With r²SCAN, we obtain for TiCu3Zn (space group Cmcm) a real part of the dielectric function at 633 nm of 0.59 and an Im(ε) at 633 nm of 18.
Calculations on MoCrIr2 (space group P4/mmm) with r²SCAN yield a real part of the dielectric function at 633 nm of 1.6 and an Im(ε) at 633 nm of 37.
With r²SCAN, we obtain for MgTiRh (space group P4/nmm) a real part of the dielectric function at 633 nm of -3.2 and an Im(ε) at 633 nm of 32.
With r²SCAN, we obtain for BaHg4 (space group I4/mmm) a real part of the dielectric function at 633 nm of -10 and an Im(ε) at 633 nm of 21.
With r²SCAN, we obtain for InGa5Al (space group P4/mmm) a real part of the dielectric function at 633 nm of -49 and an Im(ε) at 633 nm of 27.
With r²SCAN, we obtain for Ag7Ge (space group Fm-3m) a real part of the dielectric function at 633 nm of -21 and an Im(ε) at 633 nm of 9.8.
Calculations on ScMgPt4Ga2 (space group P4/mmm) with r²SCAN yield a real part of the dielectric function at 633 nm of -5.3 and an Im(ε) at 633 nm of 16.
Calculations on bcc Sn with r²SCAN yield a real part of the dielectric function at 633 nm of -41 and an Im(ε) at 633 nm of 26.